Calculated properties

crystal & symmetry & functional & remark & energy relative to the P$\bar{3}$m1 phase [meV per atom] \\
\hline
Zn$_{2}$InSb$_{2}$ & #139 & rMS-RPBEl & doubtful: it includes the strain energy of another functional's geometry & 46.65 \\